Task: estimate the r²SCAN result for Al substituting for Ga, with F added, near the a-HfO2/a-InGaZnO4 interface (2.9 Å into the amorphous InGaZnO4 from interface 1) (remark: one site in one model; involves a charge at which the stack's own anions bond to each other; its depth differs with its charge; the same calculation in HSE06 missed its lab check).
Answer: E(+1/-1) − EV, with EV of amorphous InGaZnO4 0.44 eV

Q: What does r²SCAN give for antipolar orthorhombic Pbca Hf0.5Zr0.5O2 with a beryllium cation fraction of 3.12% and a compensating oxygen-vacancy concentration of 1.56% of O sites (clamped to the polar phase's (111) plane at -2% biaxial strain, in its own lowest orientation, one quasi-random Zr16Hf15BeO63 cell) (remark: not checked against measurements)?
A: The energy difference from the polar Pca2_1 film, E − E_film(Pca2_1) is -14.1 meV per formula unit.

Task: estimate the harmonic transition-state theory on r2SCAN+rVV10//rev-vdW-DF2 result for the conversion of adsorbed Ir(acac)3 into adsorbed Ir(CH3C(O)CC(CH3)O)(acac)2 plus adsorbed H on Ir(111) covered beforehand with 3.7 CO per nm² (1.61 nm² cell, acac: acetylacetonate) (remark: the same calculation in rev-vdW-DF2 missed its lab check on clean surfaces' barriers; may be too fast, as any rise to the separated fragments isn't counted).
Answer: log10 of the forward rate coefficient in s⁻¹ at 200 °C 8.4, log10 of the forward rate coefficient in s⁻¹ at 300 °C 9.3 and log10 of the forward rate coefficient in s⁻¹ at 400 °C 9.9

Q: What does r2SCAN-D4//ωB97X-D3(BJ) give for the gas-phase formation of GaH2F and HF from GaHF2 and H2 by protonolysis?
A: The H(products) − H(reactants) at 298 K is 85.3 kJ/mol.

Task: estimate the r²SCAN result for an O atom (bonded to 3 In; 3.12 Å from the defect) at an O vacancy holding one H (charge -1; as H on metal; the missing O was bonded to 4 In; nearest metals In at 2.0 Å, In at 2.3 Å, In at 2.3 Å, In at 2.3 Å and In at 3.6 Å) in amorphous oxide of In and Ga in the atomic ratio 3:1 (remark: such values missed their lab check; a learned potential made the glass; it may ionize in a larger cell; metals trap two of the electrons, and in HSE06 such forms are almost never as stable as charge +1).
Answer: electric quadrupole coupling constant C_Q of the O-17 nucleus 4.52 MHz and electric-field-gradient (EFG) asymmetry η 0.38

Task: estimate the r2SCAN on HSE06 geometries result for a substitutional carbon impurity at the aluminum site next to a substitutional magnesium impurity at the aluminum site (C(Al)–Mg(Al)) in α-Al2O3 (charge +1, spin 1/2, about C1 symmetry).
Answer: sum of Al atomic spin populations -0.01 electrons, sum of C atomic spin populations 0.00 electrons, sum of Mg atomic spin populations 0.00 electrons and sum of O atomic spin populations 1.01 electrons

Q: What does GGA-PBEsol give for W migration by the vacancy mechanism in hcp Co (P63/mmc) (path: the lowest for long-range travel, on Co's site, paired with a vacancy of Co)?
A: The activation energy for migration is 0.95 eV.

Q: What does GGA-PBEsol give for ZB AlN containing 12.5% magnesium and 4.17% tungsten (cation basis) (stress-free, one quasi-random Al40Mg6W2N48 cell) (remark: the same calculation in HSE06 missed its lab check)?
A: The calculated bandgap energy (counting any defect levels) is 1.04 eV.

Task: estimate the RPBE//r2SCAN+rVV10 result for the etch step Br2(g) → Br and Br, at the surface (Br2 breaking its Br-Br bond) on bare hex-La2O3(0001) (1.20 nm² cell) (remark: not checked against measurements).
Answer: pre-reaction adsorption energy (negative = favorable) -0.30 eV and ΔE (separated reactants → product) -0.08 eV

Task: estimate the r2SCAN on r2SCAN+rVV10 geometries result for a surface N atom (bonded to 4 Ta, and to Zn of the adsorbate; 0.2 Å above the adsorbate-free surface's top heavy atom) beside intact adsorbed ZnEt2 on clean c-TaN(100) with a distorted structure (coverage 0.65 per nm²) (remark: the thin slab distorts; the surface is metastable, as it has a lower form).
Answer: Q_Bader of N (ground state) -1.62 e and Bader charge on core-ionised N, counting the hole's positive charge -1.39 e

Task: estimate the RPBE//rev-vdW-DF2 result for atomic P adsorbed on the Al/Cu-terminated (001) surface of η2-CuAl (axis setting b < c < a) (1.23 nm² cell) (remark: not checked against measurements; the surface itself rearranges; lies above a mixture of thinner and denser layers in rev-vdW-DF2).
Answer: E_form per adsorbate (mean, 7.3 nm⁻², reference states PH3(g), H2(g)) -0.43 eV and E_form per adsorbate (mean, 8.1 nm⁻², reference states PH3(g), H2(g)) -0.33 eV

Task: estimate the optB88-vdW//rev-vdW-DF2 result for PtF6(g) + 3 H2O(g) -> Pt(s) + 3/2 O2(g) + 6 HF(g) (remark: this method missed its lab check, putting depositions too far uphill).
Answer: reaction energy (electronic) -1.11 eV, Gibbs free energy of reaction at 200 °C and 1 bar partial pressure of each gas -3.54 eV, Gibbs free energy of reaction at 300 °C and 1 bar partial pressure of each gas -4.01 eV and Gibbs free energy of reaction at 400 °C and 1 bar partial pressure of each gas -4.48 eV

Task: estimate the HSE06 result for an O vacancy near the interface of SiO2 on the polar faces of Al0.25Ga0.75N (3.0 Å into the amorphous SiO2 from interface 1, the metal face, (0001), of Al0.25Ga0.75N against SiO2, total charge 0, reaction: Si-Si + H2O → Si-OH + H-Si) (remark: one path at one site in one model; the molecule starts bonded to another atom; may include a change elsewhere in the stack; not checked against measurements).
Answer: EIS − E(site⁰) − E(H2O, gas) -1.25 eV

Q: What does PBEsol ΔSCF on HSE06 geometries give for a Ga atom (bonded to 3 N at 1.99 to 2.12 Å and 1 Al at 2.76 Å; 1.8 Å from the defect's centre; 3.3 Å into the Al0.25Ga0.75N from the interface at the Ga face (0001) of Al0.25Ga0.75N) at an N vacancy (charge -1; 4.0 Å into the Al0.25Ga0.75N from the interface at the Ga face (0001) of Al0.25Ga0.75N) in a stack of Al2O3 on (0001)-oriented Al0.25Ga0.75N (remark: atoms' shifts narrowly missed their lab check; one small model of the interface; the glass has partly ordered)?
A: The Ga 2p binding energy shift with respect to the same atom without the defect is -1.06 eV, the contribution of initial-state effects to the gallium 2p XPS shift compared with the same atom without the defect is -0.52 eV and the final-state contribution to the Ga 2p core-level shift relative to the same atom without the defect is -0.54 eV.

Task: estimate the result of a mean-field microkinetic model on r2SCAN+rVV10//rev-vdW-DF2 (worse than guessing on published processes) for thermal ALD of Cu on Cu(111) from [Cu(Me-amd)]2, then chd (doses: 10 Pa for 2 s then 100 Pa for 10 s, with 5 s purges, Me-amd: N,N'-dimethylacetamidinate, chd: 1,3-cyclohexadiene) (remark: this model missed its lab check; the precursor already loosens a ligand as it lands; the model has no sink for the precursor's carbon, so any that stays limits growth; no sign that the precursor is stable).
Answer: upper temperature limit of the ALD window (scanned from 50 to 400 °C) 75 °C

Task: estimate the LAK on r2SCAN geometries result for an O atom (neighbours Zn at 1.91 Å (which has 4 O), In at 2.04 Å (4 O), In at 2.11 Å (5 O); 2.33 Å from the defect) at an O vacancy (charge 0; the missing O was bonded to 2 In and 2 Zn; nearest metals Zn at 1.5 Å, In at 1.9 Å, In at 2.3 Å, Zn at 2.3 Å and Zn at 3.5 Å) in amorphous In-Ga-Zn oxide (In:Ga:Zn = 3:1:1) (remark: such values missed their lab check; a learned potential made the glass; it may ionize in a larger cell).
Answer: electric quadrupole coupling constant C_Q of the O-17 nucleus 4.99 MHz and electric-field-gradient (EFG) asymmetry η 0.57

Task: estimate the BEEF-vdW on rev-vdW-DF2 geometries result for an ordered monolayer of the alkyne C14H26 (R-C≡CH → RCC* + ½ H2, R = dodecyl) on clean silver (111) surface (3.97 molecules per nm², 2 per cell) (remark: not checked against measurements).
Answer: SAM formation energy per molecule vs the unfunctionalized surface and gas-phase precursor (negative if exothermic) -0.37 eV and bare-substrate work function 4.67 eV

Q: What does DD-PBE0 on HSE06 geometries give for Cd on Ga's site next to P on N's site in wurtzite GaN (P63mc) (charge 0, spin 1/2, about Cs symmetry, nucleus: Ga with 3 N at 1.92 to 1.94 Å and 1 P at 2.22 Å, 2.22 Å from the atom with the most spin, mean of 2 alike) (remark: the isotropic part lacks core polarization)?
A: The ⁶⁹Ga isotropic hyperfine coupling is -50.1 MHz and the ⁶⁹Ga anisotropic hyperfine parameter b (A∥ = a + 2b) is 1.61 MHz.

Q: What does rev-vdW-DF2 give for the reaction CO2* → CO* + O* on Ru/Si-terminated CsCl-type RuSi(110) precovered with 6.2 CO per nm² (0.97 nm² cell) (remark: this method missed its lab check on clean surfaces' barriers; any barrier to entering the layer is left out)?
A: The ETS relative to the gas-phase reactant is 0.06 eV.

Q: What does RPBE//rev-vdW-DF2 give for SiH2I2(ads) → SiH2I(ads) + I(ads) on MoSi2(112) (tetragonal, Si termination, Cl precoverage 8.1 nm⁻²) (1.24 nm² cell) (remark: the surface itself rearranges; the layer has a lower arrangement that the search missed; the layer rearranges into a higher form than its reference, and a lower one may exist; may include a further rebuilding of the surface; the barrier may be too low, as DFT didn't follow the whole path; the reactant is unbound in this method, so this means little)?
A: The transition-state energy relative to the adsorbed reactant is 2.80 eV.

Q: What does PBEsol on r2SCAN geometries give for vacancy-mediated migration of chromium in WC (P-6m2, No. 187) (on W's site, paired with a vacancy of W, rich limits set by the pure elements or spontaneous vacancies, ignoring other compounds) (remark: the same calculation in r2SCAN missed its lab check; diffusion in real samples may be far faster)?
A: The Ea for diffusion, equilibrium cv, W-rich is 10.62 eV and the Ea for diffusion, equilibrium cv, C-rich is 10.13 eV.

Q: What does RPBE give for diffusion of the Cu vacancy along the coincidence interface of Al-terminated θ-CuAl2(001) with N-terminated WC-type TaN(0001) (matched at 3:15 surface cells, rotated by 15°, TaN strained by 0.1% and -3.7%) (remark: the same calculation in r2SCAN missed its lab check; an idealized interface; may depend on the cell's width)?
A: The activation energy for migration along [010] is 0.80 eV, the activation energy for migration along [-100] is 0.80 eV, the lowest-direction migration energy relative to bulk is 0.14 eV and the migration barrier in the easiest direction minus the bulk's, plus the segregation energy is -0.41 eV.

Q: What does ωB97M-V//r2SCAN+rVV10 give for the reaction Mn(CH3CN)* + 2 Cl* → Mn vacancy + MnCl2(CH3CN)(g) at a top Mn atom (originally bonded to 5 Cl) on MnCl2(10-14) (1.58 nm² cell) (remark: not checked against measurements)?
A: The energy cost of releasing the etch product from the surface into the gas phase is 3.07 eV.

Task: estimate the LAK on r2SCAN geometries result for an O atom (bonded to 3 Ga; 2.88 Å from the defect) at an O vacancy holding two H (charge 0; as two H on metals; the missing O was bonded to 2 Ga and 1 Zn; nearest metals Ga at 1.7 Å, Zn at 1.8 Å, Ga at 2.1 Å, Ga at 3.0 Å and Ga at 3.3 Å) in amorphous oxide of Ga and Zn in the atomic ratio 2:1 (remark: such values missed their lab check; a learned potential made the glass).
Answer: electric quadrupole coupling constant C_Q of the O-17 nucleus 3.96 MHz